Computed values

- Co6LiP4 (P-6m2): LDA density of states within about 0.4 eV of the Fermi level 0.548 states/eV per atom